First-principles data

[PBE] lead(II) oxide, 2D sheet, -1% biaxial strain in its plane: EA = 1.98 eV
[PW91] CdCl4Zn, 2D sheet, +1% biaxial strain in its plane: EA = 4.08 eV
[PBE+D3(BJ)] BeSiCTe, sheet (remark: doubtful): EA = 4.30 eV
[HSE06] Bi2GeTe4, 2D sheet, +1% uniaxial strain along a shortest lattice vector: EA = 4.13 eV
[RPBE] molybdenum ditelluride, 2D sheet: EA = 3.76 eV
[PBEsol+D3(BJ)] PPb, 2D sheet: EA = 4.71 eV
[PBE] Bi2STe2, 2D sheet, +3.6% uniaxial strain along a shortest lattice vector: EA = 4.78 eV
[HSE06] HfSSe, 2D sheet, +0.8% uniaxial strain along a shortest lattice vector: EA = 4.82 eV
[PBE] Zr2S3Se, sheet: EA = 5.26 eV
[HSE03] ZrSnS4, sheet: EA = 6.22 eV
[r2SCAN] PtSe4Sn, 2D sheet, +1.2% uniaxial strain in its plane, at right angles to a shortest lattice vector: EA = 4.74 eV
[r2SCAN+rVV10] SSe3W2, 2D sheet, +2% biaxial strain in its plane (remark: doubtful): EA = 4.22 eV
[PBEsol] tin monoxide, 2D sheet, -3% uniaxial strain along a shortest lattice vector: EA = 2.56 eV
[PBE] CdCl2, sheet, +1.6% biaxial strain in its plane: EA = 4.33 eV
[r2SCAN] Sn2ZrPtS4Se4, sheet, +0.75% uniaxial strain in its plane, at right angles to a shortest lattice vector: EA = 5.38 eV
[HSE06] SSeW, 2D sheet (remark: doubtful): EA = 3.09 eV
[LDA] CdCaCl4, sheet: EA = 4.46 eV
[LDA] germanium monosulfide, 2D sheet, on the lattice of GeSe: EA = 3.73 eV
[LDA] In2SSe, 2D sheet, +2% uniaxial strain in its plane, at right angles to a shortest lattice vector: EA = 4.78 eV
[PBE] Pt2ZrTiS8, sheet, on the lattice of Hf2ZrTiS8: EA = 5.58 eV
[PBEsol+D3(BJ)] BiS3Sb, 2D sheet (remark: doubtful): EA = 5.15 eV
[PBEsol] Sn3GeSSe7, sheet (remark: doubtful): EA = 5.45 eV
[PBEsol] BiSb5Se3Te6, 2D sheet, +0.75% uniaxial strain along a shortest lattice vector: EA = 4.47 eV
[r2SCAN+D3(BJ)] IInTe, 2D sheet, +3% uniaxial strain along a shortest lattice vector: EA = 4.36 eV